DFT results

formula; symmetry; theory; Debye characteristic temperature from elastic data [K]; measured
Ba4SrCaO6; C2/m; PBEsol; 340.6; -
YRu2BP; Cmcm; PET-OMAD-S (machine-learned potential); 409.6; -
CoB; Pnma; r2SCAN; 781.4; Debye temperature 696 K (calorimetric, low-temperature specific heat)
Li2SnS3; Cmc21; MACE-MPA-0+D3(BJ) (machine-learned potential); 274.1; -
LaAu2ZnGa; F222; PBEsol; 140.4; -
La3MnFeSb3O14; R-3m; SevenNet-0 (machine-learned potential); 459.5; -
ZrTiN; Pmn21; PBEsol; 570.3; -
Ag2Ga2GeO6; C2/m; r2SCAN; 358.5; -
Co4Cu3Ag3Al4; P-1; MACE-MPA-0 (machine-learned potential); 349.2; -
zinc silicon phosphide; C2; PBEsol; 491.6; ZnSiP2 (chalcopyrite, I-42d): Debye temperature 445 K (calorimetric, 0 K value, low-temperature specific heat)
Sc2BiTe; R-3m; BEEF-vdW; 240.0; -
InAl2As3; Pmn21; PET-OMat-S (machine-learned potential); 316.8; -